Simulation summary

| Compound | Symmetry | Case | Theory | Remark | Principal ¹⁷O hyperfine value (smallest in size) [MHz] | Principal ¹⁷O hyperfine value (middle in size) [MHz] | Principal ¹⁷O hyperfine value (largest in size) [MHz] | Core-polarization part of the isotropic ¹⁷O hyperfine coupling [MHz] |
|---|---|---|---|---|---|---|---|---|
| monoclinic HfO₂ | P2₁/c | Ca incorporated on the Hf sublattice paired with Sn incorporated on the Hf sublattice, charge -1, spin 1/2, about C1 symmetry, nucleus: O with 3 Hf at 2.05 to 2.13 Å, 4.93 Å from the atom with the most spin | HSE06 | this charge is never the stable one | -0.15 | -0.25 | -8.95 | 2.27 |